Calculated properties

formula, symmetry, system, theory, remark, result
densified a-SiO2, -, "reaction Si-O + NH3 → Si-NH2 + H-O of one molecule with one Si-O bond, attack at the Si of one SiO4 unit, 1.61 Å bond taken as typical, leaving O shared by 2 Si with a bridging angle of 148°", rev-vdW-DF2 on r2SCAN+rVV10 geometries, "barely checked against measurements; the glass is a bond-switching model; probably about 0.2 eV too low, to judge by coupled cluster on molecules; a higher saddle may lie on the way", transition state energy E_TS (referenced to the free gas and pristine glass) 2.19 eV; E_TS − E(lowest state of the molecule beside the bond) 2.26 eV
Cr segregated at the Σ5 (210)[001] symmetric tilt grain boundary in fcc Rh, -, "substitutional at the most open Rh site, one solute per 0.81 nm²", DFT (r2SCAN), this method missed its lab check, segregation energy relative to a substitutional site in bulk Rh (negative = favorable segregation) 0.19 eV
rutile TiO2, P42/mnm, "Cr on Ti's site, charge 0, spin 1, about C2 symmetry, nucleus: Ti with 6 O at 1.90 to 2.01 Å, 2.93 Å from the atom with the most spin, mean of 2 alike", PBEsol on HSE06 geometries, -, Voronoi atomic spin population ρ 0.015 electrons
amorphous InGaZnO_x (In/Ga/Zn molar ratio 3/2/1), -, "Zn atom (bonded to 4 O; 3.70 Å from the defect) at interstitial H (charge -1; as H on metal; nearest metals In at 1.8 Å, Ga at 2.5 Å, Zn at 2.7 Å, In at 3.0 Å and Ga at 3.1 Å)", LAK on r2SCAN geometries, such values missed their lab check; a learned potential made the glass; usually not the lowest form at this charge, ⁶⁷Zn quadrupole coupling constant (C_Q) 31.5 MHz
a free-standing (110) film of 6 cation layers cut from tetragonal (P42/nmc) ZrO2, -, "indexed on a 3.6 × 3.6 × 5.2 Å cell, with 3 H2O taken up on each face per 26 Å² cell", HSE06 on r2SCAN+rVV10 geometries, the same calculation in r2SCAN+rVV10 missed its lab check; the bare film is only metastable, [E(slab + n H2O) − E(bare slab) − n E(H2O)]/n -1.188 eV
atomic Si adsorbed on Si-terminated tetragonal WSi2(112) precovered with 14.5 O per nm², -, 1.24 nm² cell, rev-vdW-DF2, the surface itself rearranges; the layer rearranges into a lower form than its reference; may include a further rebuilding of the surface, q_ads (Bader) -0.21 e; adsorption-induced work function change -0.27 eV; highest harmonic wavenumber of the adsorbate 449 cm⁻¹
amorphous InGaZnO_x (In/Ga/Zn molar ratio 2/3/1), -, "Zn atom (bonded to 4 O; 2.68 Å from the defect) at interstitial H (charge -1; as H on metal; nearest metals In at 1.7 Å, Zn at 2.7 Å, Zn at 2.9 Å, Ga at 3.3 Å and Ga at 3.8 Å)", HSE06 on r2SCAN geometries, such values missed their lab check; a learned potential made the glass; usually not the lowest form at this charge; includes a lasting rearrangement of the glass, ⁶⁷Zn quadrupole coupling constant (C_Q) -17.4 MHz
Si(100)-(2×1) with one OH and one H coadsorbed on each dimer in a non-alternating arrangement along the row, -, "N atom (in a molecule with no bond to the surface; bonded to 2 H and C; accepting an H bond from O, donating an H bond to O) of intact adsorbed BuNH2, at a coverage of 0.85/nm²", r2SCAN+rVV10, "the surface is metastable, as it has a lower form", N-H bond distance 1.02 Å; N-C bond distance 1.47 Å; H···A hydrogen-bond length (accepted from O) 1.59 Å; H···O hydrogen-bond length (as donor) 2.03 Å; Δz above the uppermost heavy atom of the adsorbate-free surface 0.7 Å
reaction Cu(hfac)2(g) + 7/3 Al(CH3)3(g) → CuAl2(s) + 1/3 Al(hfac)(CH3)2(g) + CF2CCHCCF(g) + 19/3 CH3F(g) + 10/3 CO(g) + 2/3 HF(g), -, hfac: hexafluoroacetylacetonate, optB88-vdW//rev-vdW-DF2, "this method missed its lab check, putting depositions too far uphill", ΔE_rxn (electronic) 6.24 eV; reaction free energy at 200 °C with each gas at 1 bar 0.00 eV; reaction free energy at 300 °C with each gas at 1 bar -1.24 eV; reaction free energy at 400 °C with each gas at 1 bar -2.46 eV
"p(2×2)-O/Ir(111) (0.25 ML, fcc hollow)", -, "surface O atom (bonded to Ir, and to Si of the adsorbate; 0.8 Å above the adsorbate-free surface's top heavy atom) beside reacted SiBr4 (split into Br2Si (on Ir and O) and 2 × Br (on Ir)), at a coverage of 0.98/nm²", r2SCAN+rVV10, other products may be lower, O-Ir bond distance 2.07 Å; r(O_surf–Si_ads) 1.61 Å
Ta(110) bearing 0.8 terrace F per nm², -, "etch step *TaOF + *F → TaOF2(g) (the Ta is an adatom, and takes F from the terrace), 1.23 nm² surface cell", rev-vdW-DF2//r2SCAN+rVV10, not checked against measurements; a higher saddle may lie on the way; its electronic state is in doubt, kinetic barrier 0.67 eV
nickel (Ni), Fm-3m, "freestanding 0.73-nm-thick (110)-oriented thin film, 6-layer slab at 300 K, current in the [1-10] direction", DFT-PBEsol, not checked against measurements, ballistic conductance per unit width at E − E_F = -0.2 eV 14.1 G₀/nm; ballistic conductance per unit width at E − E_F = -0.1 eV 14.5 G₀/nm; ballistic conductance per unit width at E − E_F = +0.1 eV 15.6 G₀/nm; ballistic conductance per unit width at E − E_F = +0.2 eV 15.2 G₀/nm
CH3CH2O adsorbed on Ru(0001) precovered with 3.1 Me-amd per nm², -, "1.59 nm² cell, Me-amd: N,N'-dimethylacetamidinate", rev-vdW-DF2, this method missed its lab check on clean surfaces, "E_form (ref. CH4(g), H2O(g), H2(g)) 1.58 eV"
"substitutional gallium (Ga_Si) near the interface in an amorphous SiO2-on-InGaZnO4 stack, both layers amorphous", -, "layer: amorphous SiO2, distance from interface 2: 5.7 Å, bonded atoms: 4 O", hybrid DFT (HSE06), one site in one model; a metastable level; this method missed its lab check, (0/-1) charge transition level above the VBM of amorphous InGaZnO4 0.92 eV; trap level (0/-1) below E_C of a-InGaZnO4 1.71 eV; (0/-1) charge transition level above the VBM of amorphous SiO2 1.70 eV; trap level (0/-1) below E_C of a-SiO2 5.77 eV
amorphous InGaZnO_x (In/Ga/Zn molar ratio 5/1/6), -, "O atom (bonded to 1 In and 3 Zn; 3.88 Å from the defect) at an O vacancy holding two H (charge +2; as one H on metal and a hydroxyl; the missing O was bonded to 4 Zn; nearest metals Zn at 1.9 Å, Zn at 1.9 Å, Zn at 2.0 Å, Zn at 2.0 Å and Ga at 3.6 Å)", HSE06 on r2SCAN geometries, such values missed their lab check; a learned potential made the glass, C_Q(¹⁷O) -2.93 MHz
GaN(10-10) (bare), -, "band of the C-H stretch of CH3 bonded to N (one mode per cell) at the reacting site after the step Hf(NMe2)4 → Hf(NMe2)3* + NMe2*, cell area 1.0 nm²", rev-vdW-DF2, not checked against measurements; the product may have lower forms, IR intensity per cell with the field normal to the surface 0.0 km/mol